{"formula": "HfF4 bulk", "sg": "C2/c", "case": "etch reaction HfF4(s) + 2 PEt3(g) → HfF4(PEt3)2(g)", "xc": "rev-vdW-DF2//r2SCAN+rVV10", "remark": "only r2SCAN+rVV10 has a lab check's verdict", "overall reaction energy per removed atom [eV]": 0.32}
{"formula": "HCN adsorbed on the Al/Co-terminated CoAl(110) surface", "xc": "r2SCAN+rVV10//rev-vdW-DF2", "remark": "the same calculation in rev-vdW-DF2 missed its lab check; the slab's lower magnetic state isn't used", "adsorption energy (negative values indicate binding) [eV]": -2.67, "reaction energy to form it from the gases CH4, NH3 and H2 [eV]": 0.92}
{"formula": "Ti_2/1T-HfS2 (monolayer)", "case": "putative global minimum, unreacted with the surface", "xc": "r2SCAN+rVV10", "remark": "this method missed its lab check", "per-atom dissociation energy of the supported cluster into isolated adatoms [eV]": -0.15, "energy to remove one atom from the cluster as an isolated adatom [eV]": -0.30, "energy per atom above the bulk-metal reference [eV]": 0.88, "per-atom atomization energy of the supported cluster, to free atoms and the bare surface [eV]": 4.00}
{"formula": "ordered Hf0.5Zr0.5O2", "sg": "#7", "case": "copper on the hafnium site (Cu_Hf), polar orthorhombic phase, Hf and Zr in alternate (001) planes, charge -2, spin 1/2, about C1 symmetry, nucleus: Zr with 7 O at 2.02 to 2.37 Å, 3.62 Å from the atom with the most spin", "xc": "PBEsol on HSE06 geometries", "Voronoi atomic spin population ρ [electrons]": 0.003}
{"formula": "clean (110) facet of Mo", "case": "reaction C4H10O3P* → C4H10O2P* + O* at a full inhibitor layer of butylphosphonic acid (bound by BuPO3H2 → PC4H10O3* + ½ H2; 5.9 per nm²), cell footprint 1.54 nm²", "xc": "rev-vdW-DF2//r2SCAN+rVV10", "remark": "r2SCAN+rVV10 missed its lab check on layers' densities and losses; other bonds change too; the products may lie far above their lowest places", "reaction energy ΔE, products in the adsorbed state [eV]": 0.04}
{"formula": "gaseous Ni(O2CH)2⁻", "case": "doublet, anion of: bis(formato)nickel", "xc": "ωB97X-D3(BJ)", "ZPE [eV]": 1.244}
{"formula": "hydroxylated α-Al2O3(0001) (15.3 bridging OH/nm²)", "case": "ordered monolayer of the silanetriol C18H40O3Si (O-H* + R-Si(OH)3 → O-Si(OH)2R* + H2O, R = octadecyl), molecular coverage 3.41 nm⁻², 2 per periodic cell", "xc": "rev-vdW-DF2", "remark": "not checked against measurements; the silanes aren't cross-linked", "SAM formation energy per molecule vs the unfunctionalized surface and gas-phase precursor (negative if exothermic) [eV]": -1.81, "grafting energy per unit area from the vapour onto the ungrafted surface (negative = favourable) [eV/nm²]": -6.2}
{"formula": "silicon replacing hafnium paired with a vacancy of oxygen at the 180-degree domain wall on (010) in polar orthorhombic (Pca21) Hf0.5Zr0.5O2", "case": "tetragonal motif retained, polar layers lined up, [001] layered cation order, net defect charge 0 e, frac. coords (0, 0, 0) and (0.25, -0.25, 0.25) in the nonpolar parent, O site (CN 3), 53 Å² of DW per defect, DW migration via O displacement within its own cation tetrahedron", "xc": "r2SCAN+rVV10", "remark": "not checked against measurements; the defect partly reverses its neighbours; the wall slides freely from some places; only estimated from the clean wall's barrier", "overall DW propagation barrier across the defect site (easier direction) [eV]": 1.246, "maximum cumulative energy rise as the domain wall passes the defect, harder direction [eV]": 1.335}
{"formula": "(111) surface of iridium with 25% of its fcc hollows occupied by oxygen in a 2×2 superstructure", "case": "Cl atom (bonded to Ir of the surface) of adsorbed atomic Cl, adsorption density 0.98 nm⁻²", "xc": "r2SCAN ΔSCF on r2SCAN+rVV10 geometries", "remark": "not checked against measurements", "Cl 2p3/2 core-electron binding energy shift (ΔCEBE) relative to Cl bound to H in an isolated HCl molecule once the adsorbate-free substrate's work function is added [eV]": -4.86, "initial-state component of the Cl 2p3/2 binding energy shift with respect to Cl bound to H in gaseous HCl, vacuum-referenced by adding the adsorbate-free surface's work function [eV]": -0.42, "electronic relaxation part of the work-function-corrected chlorine 2p3/2 XPS shift vs. Cl attached to H in HCl vapour (Φ of the adsorbate-free surface added) [eV]": -4.44}
{"formula": "the gas-phase dissociative ionization e⁻ + Zn(OAc)2 → Zn(OAc)⁺ + OAc + 2 e⁻", "xc": "B2GP-PLYP-D3(BJ)//ωB97X-D3(BJ)", "remark": "not checked against measurements", "0 K thermochemical limit for the reaction [eV]": 12.38}
{"formula": "amorphous indium gallium oxide with an atomic In:Ga ratio of 3:1", "case": "In atom (bonded to 6 O; 3.54 Å from the defect) at interstitial H (charge -1; as H on metal; nearest metals In at 1.8 Å, In at 2.2 Å, In at 2.5 Å, In at 3.0 Å and In at 3.1 Å)", "xc": "r2SCAN", "remark": "such values missed their lab check, which had only other elements; a learned potential made the glass; usually not the lowest form at this charge; the sign means little, as η is near 1", "¹¹⁵In nuclear quadrupole coupling constant (C_Q) [MHz]": -225, "asymmetry parameter of the nuclear quadrupole interaction": 0.93}
{"formula": "the gas-phase dissociation TeH(SMe) → TeH + SMe", "xc": "CCSD(T)//ωB97X-D3(BJ)", "remark": "not checked against measurements", "bond dissociation energy at 0 K [eV]": 2.02}
{"formula": "freestanding HfO2 membrane with (-101) faces and 8 cation layers, derived from the monoclinic P21/c polymorph", "case": "double-sided H2O adsorption, 5 per side per 35 Å² cell", "xc": "r2SCAN+rVV10", "remark": "not checked against measurements; some molecules are loosely bound and turn easily; sensitive to the arrangement of H", "mean M–(μ_3-O) bond distance on the face with the lower vacuum energy level [angstrom]": 2.09, "average Bader charge QB of oxygen with 3 neighbouring cations at the face where the vacuum level is lower [e]": -1.30, "average bond length d of OH with 1 cation neighbor on the lower-vacuum-level side [angstrom]": 2.21, "mean QTAIM charge of OH bonded to 1 cation at the surface with the lower vacuum energy level [e]": -0.70, "average bond length of 2-fold cation-coordinated OH at the termination with the lower vacuum level [angstrom]": 2.24, "avg. Bader charge of 2-fold cation-coordinated OH on the slab face with lower E_vac [e]": -0.70}
{"formula": "a-InGaZnO (In:Ga:Zn = 1:1:2)", "case": "Zn atom (bonded to 4 O; 2.94 Å from the defect) at interstitial H (charge +1; as a hydroxyl; nearest metals Zn at 2.5 Å, Zn at 2.6 Å, In at 2.8 Å, Zn at 2.8 Å and Zn at 2.9 Å)", "xc": "HSE06 on r2SCAN geometries", "remark": "such values missed their lab check; a learned potential made the glass", "C_Q(⁶⁷Zn) [MHz]": -18.1}
{"formula": "ZrCp(NMe2)3 adsorbed on chlorinated rutile TiO2(110), with 2.6 terminal Cl and 2.6 bridging Cl per nm²", "case": "adsorbed without dissociation, 0.87/nm²", "xc": "RPBE-D3//r2SCAN+rVV10", "remark": "not checked against measurements; the gap nearly closes, so it's sensitive to the cell and method; depends on the slab's thickness", "E_ads (negative for stable adsorption) [eV]": -1.30}
{"formula": "free pair of neutral silicon and tantalum atoms", "case": "pair energy minus the sum of the isolated-atom energies, lowest state found", "xc": "scalar-relativistic Hartree-Fock", "remark": "not checked against measurements", "potential energy of interaction with the atoms 0.6 Å apart [eV]": 795.5, "potential energy of interaction with the atoms 0.7 Å apart [eV]": 469.1, "potential energy of interaction with the atoms 0.8 Å apart [eV]": 295.0}
{"formula": "wurtzite-structure Al0.75Sc0.25N with 4.17% of its cation sites occupied by La", "case": "zero stress, one Al34Sc12La2N48 special quasirandom structure (SQS)", "xc": "HSE06", "remark": "this method missed its lab check", "computed band-gap energy (counting any defect levels) [eV]": 4.27}
{"formula": "the aqueous equilibrium [Ga(H2O)6]³⁺ + C3H6NO3⁻ ⇌ [Ga(C3H6NO3)(H2O)4]²⁺ + 2 H2O", "case": "ligand, in any protonation state: L-serinate", "xc": "ωB97M-V/SMD//B3LYP-D4 with 12 explicit outer waters", "remark": "this method missed its lab check; the method's mean absolute error on like measurements is 1.8 log units", "common logarithm of the equilibrium binding constant at 25 °C": 9.7, "standard molar Gibbs energy of reaction at 25 °C [kJ mol⁻¹]": -55.6}
{"formula": "amorphous In-Ga-Zn oxide (In:Ga:Zn = 3:1:2)", "case": "Ga atom (with a share of the trapped electrons; neighbours O at 1.86, 1.88 and 1.97 Å; nearest metal In at 2.59 Å; 2.98 Å from the defect) at an O vacancy holding one H (charge -1; as H on metal; the missing O was bonded to 2 In and 1 Ga; nearest metals In at 2.0 Å, In at 2.3 Å, Ga at 2.4 Å, Ga at 3.0 Å and Zn at 3.5 Å)", "xc": "LAK ΔSCF on r2SCAN geometries", "remark": "not checked against measurements; a learned potential made the glass; metals trap two of the electrons, and in HSE06 such forms are almost never as stable as charge +1; without the cell's charged background, about 0.2 eV higher per unit of positive charge", "core-electron binding energy shift ΔCEBE of Ga 2p from the Ga mean in the defect-free film [eV]": -0.40}
{"formula": "gas-phase dissociation RhCp(CO)(PH3) → Rh(CO)(PH3) + Cp", "xc": "ωB97M-V//ωB97X-D3(BJ)", "remark": "not checked against measurements", "bond dissociation energy at 0 K [eV]": 3.41}
{"formula": "TiN (100), bare", "case": "reaction Ru(EtCp)2 → C14H17Ru* + H* (by C-H scission, on the surface's metal atoms; Ru(EtCp)2 = bis(ethylcyclopentadienyl)ruthenium), cell footprint 1.16 nm²", "xc": "r2SCAN+rVV10", "remark": "crowded by its periodic images", "C–H separation at the saddle point for the bond that breaks [angstrom]": 2.07, "lower bound on the saddle-point imaginary frequency [cm^-1]": 85, "ZPE correction to the transition-state energy, relative to the separated reactants [eV]": -0.23}
{"formula": "monoclinic (P21/c) HfO2 with Zr on 25% of the cation sites", "case": "stress-free, one quasi-random Hf24Zr8O64 cell", "xc": "LDA", "remark": "not checked against measurements", "energy relative to the polar orthorhombic Pca2_1 phase [meV per formula unit]": -46.8}
{"formula": "interstitial H in amorphous In-Ga-Sn oxide (In:Ga:Sn = 4:1:1)", "case": "charge -1, with H bonded to In at 1.79 Å, In at 2.07 Å, and 2.20 Å from the nearest O", "xc": "r2SCAN", "remark": "a learned potential made the glass; this method's wavenumbers just missed their lab check", "highest-frequency H vibrational mode (harmonic) [cm^-1]": 1506, "Bader charge of H [e]": -0.38}
{"formula": "non-crystalline Ga2O3", "case": "O atom (bonded to 3 Ga; 3.70 Å from the defect) at interstitial H (charge +1; as a hydroxyl; nearest metals Ga at 2.4 Å, Ga at 2.5 Å, Ga at 2.5 Å, Ga at 2.7 Å and Ga at 2.8 Å)", "xc": "r2SCAN", "remark": "such values missed their lab check; a learned potential made the glass", "C_Q(¹⁷O) [MHz]": 2.64, "asymmetry parameter of the nuclear quadrupole interaction": 0.58}
{"formula": "non-crystalline InGaZnO4", "case": "O atom (bonded to 2 In and 1 Ga; 3.40 Å from the defect) at an O vacancy holding one H (charge +1; as H on metal; the missing O was bonded to 1 In, 1 Ga and 1 Zn; nearest metals Ga at 1.8 Å, Zn at 2.1 Å, In at 2.4 Å, Zn at 3.0 Å and Ga at 3.5 Å)", "xc": "r2SCAN", "remark": "such values missed their lab check; a learned potential made the glass; includes a lasting rearrangement of the glass", "C_Q(¹⁷O) [MHz]": 6.70, "asymmetry parameter of the nuclear quadrupole interaction": 0.39}
{"formula": "α-TeO2", "case": "hydrogen on the oxygen site (H_O)", "xc": "r2SCAN with HSE06 band edges", "remark": "the host's gap may be too narrow; the carriers probably lie mostly on the host's atoms; this method missed its lab check", "E(+/-) - E_VBM [eV]": 2.92, "E_CBM - E(+/-) [eV]": 1.25}
{"formula": "gaseous Zn(OAc)2", "xc": "PBE0-D3(BJ)", "molecular dipole moment [D]": 0.13, "highest occupied molecular orbital (HOMO) energy [eV]": -8.35, "computed energy difference between the LUMO and the HOMO [eV]": 7.80, "ZPVE [kJ mol⁻¹]": 269.8, "S°_298 [J/(mol K)]": 438, "wavenumber of the strongest IR-active mode in the harmonic approximation [cm^-1]": 1587}
{"formula": "(3-dimethylaminopropyl)dimethylindium adsorbed on hydroxylated wurtzite ZnO(0001), with 5.6 bridging OH per nm²", "case": "adsorbed without dissociation, 0.92/nm²", "xc": "RPBE-D3//r2SCAN+rVV10", "remark": "not checked against measurements; partly dissociated, with a bond stretched by over 18%; the slab has an unscreened polarization field; a bond of the surface opens", "E_ads (negative for stable adsorption) [eV]": -2.00}
{"formula": "wurtzite ZnO with Mg on 66.7% of the cation sites", "case": "(0001) film at -2% biaxial strain, one quasi-random Mg32Zn16O48 cell", "xc": "r2SCAN+rVV10", "remark": "not checked against measurements", "kt2 (electromechanical coupling) [%]": 11.3}
{"formula": "otherwise H-covered Si(001) with a (2×1) reconstruction", "case": "reaction Si3H8(g) → SiH(SiH3)2* + H* (dissociative adsorption) at the two atoms of one dimer (bare Ge and bare Ge), cell cross-section 2.36 nm² parallel to the surface", "xc": "RPBE//r2SCAN+rVV10", "remark": "not checked against measurements", "reactant adsorption energy (negative if bound) [eV]": 0.17, "reaction energy from separated reactants to product [eV]": -0.98}
{"formula": "gaseous BF(OH2)", "case": "name: aquafluoroboron", "xc": "ωB97M-V//ωB97X-D3(BJ)", "remark": "not checked against measurements", "vertical detachment energy (VDE) of the anion as a loosely bound fragment complex [eV]": 1.30}
{"formula": "Mo native oxide, modeled as a-MoO3 with 4.1 OH/nm²", "case": "reaction aniline → C6H7N(H)* (in which the surface's O-H bond parts, with what it took from the surface in brackets), cell footprint 1.46 nm²", "xc": "HSE06-D3(BJ)//r2SCAN+rVV10", "remark": "not checked against measurements; one patch of a glass that a learned potential made", "reaction energy from the separated reactants to the adsorbed products [eV]": -1.12}